First-principles data

We ran r2SCAN on r2SCAN+rVV10 geometries on a slab model of the monoclinic HfO₂ (100) surface (P21/c, free-standing, 6 cation layers) (3 H₂O(ads) per side per cell, cell area 27 Å²) (remark: the same calculation in r2SCAN+rVV10 missed its lab check) and found that its surface energy (mean of both faces, relative to the crystal and free H2O at 0 K) is -0.42 J/m2 and its energy change from the bare film (per H2O taken up, negative if favorable) is -1.352 eV.